Simulation summary

[vdW-DF3-opt2] NbOIBr (P1): ΔH_mix relative to NbOBr2 (C2) and NbOI2 (C2) = 5.274 meV per atom